First-principles data

tetragonal LaVO4 (I41/amd) by derived from the study of a defect (r2SCAN, against HSE06's band edges), and from the study of self-trapping (r2SCAN, with the carrier's self-interaction removed) → hole-to-proton replacement energy -1.76 eV